First-principles data

We ran DFT (r2SCAN) on CaZnOSe (P6₃mc) and found that its calculated Kane energy of the transition across the least direct gap is 6.84 eV.
When MgB₂C₂ (P3̄m1) is calculated with DFT (r2SCAN), the calculated Kane energy of the transition across the least direct gap is 0.24 eV.